{"compound": "P-doped 2H-MoTe2 (P63/mmc) with 1% of Te sites substituted (2.6×10²⁰ cm⁻³)", "system": "layered bulk, periodic dopants (q = 0), undoped r2SCAN+rVV10 cell, w/o SOC", "method": "LAK on r2SCAN+rVV10 geometries", "remark": "not checked against measurements", "total moment μ_tot per dopant [μB]": 0.99, "site-projected magnetic moment of P [μB]": 0.16, "magnetic moment on the neighbours of P [μB]": 0.24}
{"compound": "Ge (Fd-3m) doped with 1.56 at.% substitutional V (6.8×10²⁰ cm⁻³)", "system": "neutral dopants in a periodic supercell, undoped r2SCAN lattice parameters, without SOC, CBM taken at L", "method": "TASK on r2SCAN geometries", "remark": "not checked against measurements", "total moment μ_tot per dopant [μB]": 2.55, "site-projected magnetic moment of V [μB]": 2.40, "magnetic moment on the neighbours of V [μB]": -0.24}